DFT results

Crystal; Method; Remark; Result
trigonal Te(10-10)/orthorhombic GeSe(100) interface; r2SCAN+rVV10; -; "work per unit area to separate the interface into two free surfaces 0.318 J/m^2; d_min (film–substrate) 3.42 angstrom; interface dipole 0.0202 eV"
P4/nmm ZrSiS(001) on P4/mmm FePt(100); r2SCAN+rVV10; -; "work per unit area to separate the interface into two free surfaces 2.09 J/m^2; d_min (film–substrate) 2.31 angstrom; CPD 0.109 eV"
cubic YMg(100)/cubic FeNi3(100) interface; r2SCAN+rVV10; -; "work per unit area to separate the interface into two free surfaces 3.38 J/m^2; d_min (film–substrate) 2.48 angstrom; CPD -1.82 eV"
orthorhombic Nb5B6(010)/hexagonal WC(10-10) interface; r2SCAN+rVV10; -; "work per unit area to separate the interface into two free surfaces 5.27 J/m^2; d_min (film–substrate) 2.03 angstrom; CPD -1.36 eV"
hexagonal Hf5Ge3(10-10)/cubic IrP3(110) interface; r2SCAN+rVV10; this method failed a lab check: work of separation; work per unit area to separate the interface into two free surfaces 3.85 J/m^2
I41/amd Sn(110) on P6/mmm YGa2(0001), fit 4; r2SCAN+rVV10; -; "work per unit area to separate the interface into two free surfaces 2.43 J/m^2; d_min (film–substrate) 3.02 angstrom; CPD 0.843 eV"
rhombohedral SmSI(0001)/rhombohedral Ba3Nb2O8(01-12) interface, lattice match 2; r2SCAN+rVV10; -; "work per unit area to separate the interface into two free surfaces 0.213 J/m^2; d_min (film–substrate) 3.12 angstrom; interface dipole -0.0138 eV"
tetragonal XeF2(101)/tetragonal Ba2OTe(001) interface; r2SCAN+rVV10; -; "work per unit area to separate the interface into two free surfaces 1.09 J/m^2; d_min (film–substrate) 2.04 angstrom; interface dipole 1.92 eV"
cubic SrTiO3(100)/cubic FeS2(100) interface; r2SCAN+rVV10; -; "work per unit area to separate the interface into two free surfaces 0.891 J/m^2; d_min (film–substrate) 2.60 angstrom; interface dipole 0.613 eV"
R-3 CrGeTe3(0001) on P63mc InN(0001)A, fit 2; r2SCAN+rVV10; -; "work per unit area to separate the interface into two free surfaces 1.30 J/m^2; d_min (film–substrate) 1.81 angstrom"
trigonal Ti2O(10-10)/hexagonal Hf(10-11) interface, lattice match 2; r2SCAN+rVV10; -; "work per unit area to separate the interface into two free surfaces 4.16 J/m^2; d_min (film–substrate) 2.75 angstrom; CPD -0.275 eV"
hexagonal Zr(0001)/hexagonal TaS2(0001) interface; r2SCAN+rVV10; -; "work per unit area to separate the interface into two free surfaces 4.39 J/m^2; d_min (film–substrate) 2.63 angstrom; CPD -1.79 eV"
monoclinic HfSe3(001)/TiO2(110) [P4_2/mnm] interface; r2SCAN+rVV10; -; "work per unit area to separate the interface into two free surfaces 0.283 J/m^2; d_min (film–substrate) 2.91 angstrom; interface dipole -0.187 eV"
trigonal Ho2O2Se(0001)/trigonal CaMg2As2(0001) interface; r2SCAN+rVV10; -; "work per unit area to separate the interface into two free surfaces 0.795 J/m^2; d_min (film–substrate) 2.09 angstrom; interface dipole -0.268 eV"
Im-3m Nb(110) on Pm-3m ScAl3(110); r2SCAN+rVV10; -; "work per unit area to separate the interface into two free surfaces 3.31 J/m^2; d_min (film–substrate) 2.59 angstrom; CPD 0.565 eV"
Fm-3m NdTe(100) on Pm-3m ScAl3(100); r2SCAN+rVV10; -; "work per unit area to separate the interface into two free surfaces 1.31 J/m^2; d_min (film–substrate) 3.05 angstrom; CPD -1.45 eV"
Im-3m Li(111) on Pm-3m TmAu(111), fit 3; r2SCAN+rVV10; -; "work per unit area to separate the interface into two free surfaces 1.88 J/m^2; d_min (film–substrate) 2.65 angstrom; CPD -0.773 eV"
hexagonal PdTe(10-10)/hexagonal LaSeF(10-12) interface; r2SCAN+rVV10; this method failed a lab check: work of separation; work per unit area to separate the interface into two free surfaces 0.643 J/m^2
W(110) on ZrO2(210) (polar orthorhombic hafnia structure); r2SCAN+rVV10; this method failed a lab check: a work of adhesion's change between two substrates; "reversible work per unit area to separate the interface into two free surfaces 1.75 J/m^2; work of adhesion (capped at twice the metal surface energy) 1.75 J/m^2; contact angle 123 deg"
cubic Ag(111)/cubic HoN(100) interface; r2SCAN+rVV10; this method failed a lab check: work of separation; work per unit area to separate the interface into two free surfaces 1.23 J/m^2
tetragonal Sn(100)/rhombohedral Zr3O(11-23) interface, lattice match 2; r2SCAN+rVV10; -; "work per unit area to separate the interface into two free surfaces 2.79 J/m^2; d_min (film–substrate) 2.81 angstrom; CPD 0.235 eV"
hexagonal GaN(11-20)/tetragonal InGaP2(112) [zincblende (110)] interface; r2SCAN+rVV10; -; "work per unit area to separate the interface into two free surfaces 1.26 J/m^2; d_min (film–substrate) 1.78 angstrom; interface dipole -0.237 eV"
orthorhombic Cu2HgSiSe4(010)/orthorhombic Cu3PSe4(010) interface; r2SCAN+rVV10; -; "work per unit area to separate the interface into two free surfaces 0.711 J/m^2; d_min (film–substrate) 2.37 angstrom; interface dipole -0.0961 eV"
hexagonal InGaO3(0001)/rhombohedral CrBr3(0001) interface; r2SCAN+rVV10; -; "work per unit area to separate the interface into two free surfaces 0.206 J/m^2; d_min (film–substrate) 3.20 angstrom; interface dipole 0.149 eV"
rhombohedral Y2C(0001)/tetragonal NbP(101) interface; r2SCAN+rVV10; -; "work per unit area to separate the interface into two free surfaces 3.84 J/m^2; d_min (film–substrate) 2.64 angstrom; CPD -1.49 eV"
tetragonal Ga2Te5(101)/orthorhombic Ca3SiO(100) interface; r2SCAN+rVV10; -; "work per unit area to separate the interface into two free surfaces 1.37 J/m^2; d_min (film–substrate) 2.35 angstrom; interface dipole 2.69 eV"
tetragonal TlSe(110)/tetragonal HfSiO4(100) interface; r2SCAN+rVV10; -; "work per unit area to separate the interface into two free surfaces 0.361 J/m^2; d_min (film–substrate) 2.71 angstrom; interface dipole -0.0990 eV"
hexagonal MgMoN2(0001)/hexagonal BaAl2O4(10-10) interface, lattice match 2; r2SCAN+rVV10; -; "work per unit area to separate the interface into two free surfaces 2.98 J/m^2; d_min (film–substrate) 1.84 angstrom; interface dipole 1.19 eV"
rhombohedral MoS2(0001)/tetragonal SnO(001) interface; r2SCAN+rVV10; -; "work per unit area to separate the interface into two free surfaces 0.279 J/m^2; d_min (film–substrate) 3.81 angstrom; interface dipole 0.377 eV"
tetragonal PbTiO3(100)/cubic GaAs(110) interface; r2SCAN+rVV10; -; "work per unit area to separate the interface into two free surfaces 0.655 J/m^2; d_min (film–substrate) 1.95 angstrom; interface dipole -0.270 eV"
Fm-3m CaF2(110) on F-43m GaP(110); r2SCAN+rVV10; -; "work per unit area to separate the interface into two free surfaces 0.807 J/m^2; d_min (film–substrate) 2.03 angstrom; interface dipole -2.68 eV"
monoclinic MoTe2(001)/rhombohedral YOF(01-12) interface; r2SCAN+rVV10; this method failed a lab check: work of separation; work per unit area to separate the interface into two free surfaces 0.323 J/m^2